{"compound": "CoNd2BaS5", "space_group": "I4/mcm", "method": "r2SCAN meta-GGA", "remark": "without LO-TO splitting", "top optical phonon [cm⁻¹]": 386}